{"formula": "Ca2RhNi2", "sg": "Immm", "xc": "PBEsol", "polycrystalline longitudinal sound velocity [km s⁻¹]": 4.969, "speed of sound (shear waves, polycrystal) [km s⁻¹]": 2.639, "ΘD (elastic) [K]": 335.5}
{"formula": "Li3H3P2", "sg": "Pm", "xc": "LDA", "reciprocal of the direction-averaged inverse hole effective mass [m_0]": 0.616}
{"formula": "Ti2MoNi", "sg": "P4/mmm", "xc": "r²SCAN+rVV10", "N(E) within ~0.2 eV of EF [states/eV per atom]": 0.868, "Fermi-surface average of vF [10⁵ m/s]": 3.198}
{"formula": "Mo2Ru2CoIrSi6", "sg": "Fmm2", "case": "shear strain of +3.6% between the [010] and [001] directions", "xc": "optB88-vdW", "N(E) within ~0.4 eV of EF [states/eV per atom]": 0.437}
{"formula": "In2Si2O7", "sg": "C2/m", "case": "-0.8% uniaxial strain along [010]", "xc": "GLLB-SC", "calculated bandgap energy [eV]": 5.56}
{"formula": "YLuO3", "sg": "Pnma", "case": "+3% biaxial strain in the (001) plane", "xc": "HISS", "calculated bandgap energy [eV]": 6.76}
{"formula": "SrMgAl4", "sg": "P6/mmm", "case": "uniaxial [11-20] strain of -1%", "xc": "PBEsol", "remark": "doubtful: the k-mesh, or the interpolation on it, may be too coarse", "strain-induced change in total energy [meV/atom]": -0.090, "tension-positive uniaxial stress [GPa]": 0.215}
{"formula": "InAl3P3As", "sg": "Pmm2", "xc": "r²SCAN+D4", "V/N [A^3/atom]": 22.1}